Calculated properties

| Formula | System | Theory | Remark | Result |
|---|---|---|---|---|
| film of Cs₂PaF₇(001) [C2/c] on C(100) [Fd3̄m] | - | r²SCAN+rVV10 | - | work of separation per unit area 0.31 J/m2; shortest distance across the interface 2.63 Å; interface dipole -0.52 eV |
| film of Ni(100) [Fm3̄m] on CaMnO₃(010) [Pnma] | - | r²SCAN+rVV10 | this method failed a lab check: work of separation | work of separation per unit area 3.25 J/m2 |
| film of NdCd(100) [Pm3̄m] on MgCO₃(101̄4) [R3̄c] | - | r²SCAN+rVV10 | - | shortest distance across the interface 2.43 Å; interface dipole 0.20 eV |
| junction between InP₀.₇₅As₀.₂₅ and InAs, pseudomorphic on InP(001) | - | HSE06+SOC | - | conduction-band edge of InAs above that of InP0.75As0.25 -0.357 eV; valence-band edge of InP0.75As0.25 above that of InAs -0.418 eV; computed Eg(InAs₀.₂₅P₀.₇₅) 1.094 eV; computed Eg(InAs) 0.319 eV |
| Fm-3m Cu(100) on Cmcm CaSO4(010) | - | r²SCAN+rVV10 | - | shortest distance across the interface 2.24 Å; interface dipole 0.75 eV |
| interface between In₃Ti and a-Al₂O₃ | - | r²SCAN | a learned potential made the glass; this method failed a lab check: effective work function on HfO₂ | effective gate work function φm,eff 4.080 eV |
| film of NbRu(101) [P4/mmm] on MgSb₂O₆(100) [P4₂/mnm] | - | r²SCAN+rVV10 | - | shortest distance across the interface 2.11 Å; interface dipole -1.55 eV |
| film of Ti₂AlN(0001) [P6₃/mmc] on Ba₄Ta₂O₉(0001) [P6₃/m] | - | r²SCAN+rVV10 | - | shortest distance across the interface 3.42 Å; interface dipole 1.45 eV |
| film of CoSn(101̄0) [P6/mmm] on KCuO₂(110) [Cmcm] | - | r²SCAN+rVV10 | - | shortest distance across the interface 2.25 Å; interface dipole 1.56 eV |
| Pm-3m PrCd(100) on I41/a SrMoO4(001) | - | r²SCAN+rVV10 | this method failed a lab check: work of separation | work of separation per unit area 1.72 J/m2 |
| film of BeP₂(111̄) [C2/c] on KLaO₂(0001) [R3̄m] | - | r²SCAN+rVV10 | - | work of separation per unit area 0.31 J/m2; shortest distance across the interface 3.40 Å; interface dipole 2.52 eV |
| 1L-BiOCl contacted by Ru(0001) | - | r²SCAN+rVV10 with HSE06 band edges | this method failed a lab check: a barrier's change between two contacts, against spectra | barrier height ΦBp 3.766 eV |
| WO₂(100) (tugarinovite structure) covered by Pb(111) | - | r²SCAN+rVV10 | - | interface separation energy 0.78 J/m2; adhesion energy Wad (capped at twice the metal's surface energy) 0.78 J/m2; contact angle θ 48 degrees; film–substrate separation 2.32 Å |
| film of TiSi₂(001) [Fddd] on PbF₂(111) [Fm3̄m] | - | r²SCAN+rVV10 | - | shortest distance across the interface 1.78 Å; interface dipole 0.28 eV |
| CaPdF₆(011̄2) [R3̄]/ZrO₂(210) [Pca2₁] heterojunction | - | r²SCAN+rVV10 with HSE06 band edges | - | valence-band edge of CaPdF₆ above that of ZrO₂ -2.21 eV; conduction-band edge of CaPdF₆ above that of ZrO₂ -3.27 eV |
| P4/mbm Hf3Si2(110) on F-43m GaSb(110) | - | r²SCAN+rVV10 with HSE06 band edges | this method failed a lab check: a barrier's change between two metals on one substrate | barrier height ΦBn 0.72 eV; barrier height ΦBp -0.11 eV |
| GaSb(110) [F4̄3m]/LaAlO₃(110) [Pm3̄m] heterojunction | - | r²SCAN+rVV10 with HSE06 band edges | - | valence-band edge of GaSb above that of LaAlO₃ 3.73 eV; conduction-band edge of GaSb above that of LaAlO₃ -0.53 eV |
| interface between Tl and a-HfO₂ | - | r²SCAN | a learned potential made the glass | metal work function after separation from the dielectric 3.489 eV; unrelaxed Wad 0.317 J/m2 |
| Ba₂ZnAs₂(010) [Ibam]/YVO₄(100) [I4₁/amd] heterojunction | - | r²SCAN+rVV10 with HSE06 band edges | - | valence-band edge of Ba₂ZnAs₂ above that of YVO₄ 3.93 eV; conduction-band edge of Ba₂ZnAs₂ above that of YVO₄ 0.59 eV |
| LaAlO₃(112̄0) (rhombohedral perovskite structure) covered by Au(111) | - | r²SCAN+rVV10 | - | film–substrate separation 2.24 Å |
| Fd-3m Si(111) on P-3m1 AgScSe2(10-10) | - | r²SCAN+rVV10 | - | shortest distance across the interface 2.34 Å |
| N in place of Si at the interface of CoSi2(001) on Si(001), with half a plane of Co | 1.69×10¹⁴ per cm² | HSE | another sort of site lies lower; the contact is strongly strained; a lone dopant may differ; an idealized interface; the same calculation in r2SCAN failed its lab check | dopant segregation energy (interface minus Si bulk) -1.09 eV; segregation energy from bulk CoSi₂ -3.12 eV; dopant energy difference (CoSi₂ interior minus Si interior) 2.03 eV |
| Fm-3m ZrO2(110) on Fm-3m Cu(110) | - | r²SCAN+rVV10 | this method missed its lab check | bulk static εzz of the film material (z along the film normal) 37.8; electronic contribution to the film material's bulk dielectric constant along the normal 5.33 |
| film of Ta₂C(0001) [P3̄m1] on MgB₇(001) [Imma] | - | r²SCAN+rVV10 | this method failed a lab check: work of separation | work of separation per unit area 3.88 J/m2 |